Calculations on the gas-phase abstraction MoO2(acac)2 + OH → MoO2(CH3C(O)CHC(CH2)O)(acac) + H2O (acac: acetylacetonate) with ωB97X-D3(BJ) yield a C–H interatomic distance for the bond that reacts in the first reactant of 1.10 Å, a MBO(C–H) for the reacting bond in the first reactant of 0.95, a first reactant's Hirshfeld charge on molybdenum of 0.93 e and a q(C) at the reaction center of reactant 1 (Hirshfeld) of -0.11 e.
With HSE06 on r2SCAN geometries, we obtain for a Ga atom (bonded to 4 O at 1.83 to 2.01 Å) in amorphous In-Ga-Zn-O (In:Ga:Zn = 1:4:1) (defect-free, quenched sample 7) (remark: such values missed their lab check; a learned potential made the glass; the sign means little, as η is near 1) a quadrupole interaction constant C_Q of the ⁷¹Ga nucleus of 26.2 MHz.